Simulation summary

Task: estimate the PBEsol on HSE06 geometries result for interstitial Fe in beta-Si3N4 (space group P63/m) (charge -2, spin 1, about Cs symmetry, nucleus: N with 3 Si at 1.75 to 1.79 Å, 2.45 Å from the atom with the most spin).
Answer: ¹⁴N Fermi contact hyperfine constant 1.65 MHz, axial part b of the ¹⁴N hyperfine interaction (A∥ = a_iso + 2b) 0.53 MHz, quadrupolar coupling constant CQ for nitrogen-14 -1.49 MHz and atomic spin population (Voronoi partitioning) 0.006 electrons

Q: What does r2SCAN+rVV10//rev-vdW-DF2 give for *CCHCH2CCCH2CH2CO + *O → *CCHCHCCCH2CH2CO + *OH on Ir(211) (remark: the same calculation in rev-vdW-DF2 missed its lab check)?
A: The barrier height from the separately adsorbed reactants is 1.39 eV.

Q: What does PBE0-D3(BJ)/SMD//B3LYP-D4 with 12 explicit outer waters give for the aqueous half-reaction [Mn(H2O)6]³⁺ + e⁻ ⇌ [Mn(H2O)6]²⁺ (remark: the method's mean absolute error on like measurements is 0.19 V)?
A: The standard reduction potential E° versus the standard hydrogen electrode is 1.53 V.

Q: What does HSE06 + Boltzmann transport with a constant relaxation time give for hexagonal Cd3Sc (space group P6_3/mmc, #194) (crystal structure from r2SCAN) (remark: the same calculation in r2SCAN missed its lab check on Hall coefficients for a constant mean free path; the mean Hall coefficient's sign depends on the scattering that is assumed)?
A: The weak-field ordinary Hall coefficient at 295 K with the magnetic field along the a axis is -1.04 ×10⁻¹⁰ m³/C, the ordinary Hall coefficient R0 in the low-field limit (T = 295 K, H ∥ c, negative for electrons) is 0.469 ×10⁻¹⁰ m³/C and the directionally averaged low-field Hall coefficient R0 at T = 295 K is -0.538 ×10⁻¹⁰ m³/C.

Q: What does DD-RSH-CAM give for the point defect C_{Ce} in ceria (CeO2) (space group Fm-3m, #225) (remark: r2SCAN misplaces the host's 4f levels)?
A: The trap level Et − Ev (+4/0) is 1.61 eV and the trap depth Ec − Et (+4/0) is 3.53 eV.

Task: estimate the RPBE//rev-vdW-DF2 result for *MoO(OH)I2 + *H → *MoOI2 + *H2O on Mo(110) (remark: only an estimate, as no saddle converged; further bonds break past the saddle).
Answer: barrier height from the separately adsorbed reactants 1.15 eV

Q: What does HSE06 on r2SCAN geometries give for an In atom (bonded to 6 O; 3.51 Å from the defect) at an O vacancy holding one H (charge +1; as H on metal; the missing O was bonded to 3 In and 1 Zn; nearest metals Zn at 1.8 Å, In at 2.1 Å, In at 2.5 Å, In at 2.6 Å and Zn at 3.6 Å) in a-InGaZnO (In:Ga:Zn = 3:1:2) (remark: such values missed their lab check, which had only other elements; a learned potential made the glass)?
A: The ¹¹⁵In NMR quadrupolar coupling parameter C_Q is -85 MHz.

Task: estimate the HSE06 ΔSCF on r2SCAN+rVV10 geometries result for a surface Mg atom (bonded to 5 O, and to O of the adsorbate; 0.1 Å above the adsorbate-free surface's top heavy atom; one of 2 alike) beside intact adsorbed CO2 on pristine MgO(100) (adsorbed at an areal density of 0.71/nm²).
Answer: Mg 2p3/2 chemical shift referenced to the substrate's own Mg 2p3/2 line 0.85 eV